Relaxed structures from a DFT study of a free-standing 0.8 nm thick (110) film of TiSi2 (Cmcm); 14 atomic layers, both faces Si-terminated and cut 0.40 Å above the next Si layer

They can include metastable forms, forms that only their symmetry keeps from distorting, and reference structures, such as a clean host or a free molecule. Many lattices were held, and may come from another functional.

A film (10 Si and 4 Ti atoms), relaxed in PBEsol:
14
Lattice="3.5661 0 0 0 6.9892 0 0 0 22.2" pbc="T T F"
Si 2.675 6.124 7.481
Si 0.892 4.604 7.8
Si 2.675 2.439 8.536
Ti 0.892 0.418 9.039
Ti 2.675 4.785 9.809
Si 0.892 2.839 10.2
Si 2.675 0.336 10.858
Si 0.892 5.763 11.342
Si 2.675 3.26 12
Ti 0.892 1.313 12.391
Ti 2.675 5.681 13.161
Si 0.892 3.66 13.664
Si 2.675 1.495 14.4
Si 0.892 6.964 14.719

A film (10 Si and 4 Ti atoms), relaxed in r2SCAN:
14
Lattice="3.5661 0 0 0 6.9892 0 0 0 22.2" pbc="T T F"
Si 2.675 6.108 7.428
Si 0.892 4.633 7.763
Si 2.675 2.448 8.542
Ti 0.892 0.417 9.017
Ti 2.675 4.785 9.797
Si 0.892 2.838 10.192
Si 2.675 0.322 10.859
Si 0.892 5.777 11.341
Si 2.675 3.26 12.008
Ti 0.892 1.314 12.403
Ti 2.675 5.682 13.183
Si 0.892 3.651 13.658
Si 2.675 1.466 14.437
Si 0.892 6.98 14.772
